At the optB86b-vdW level, MgCdF4 (I41md) (remark: doubtful: it includes the strain energy of another functional's geometry) shows a mixing enthalpy with respect to P42/mnm MgF2 and P42/mnm CdF2 of 26.63 meV atom⁻¹.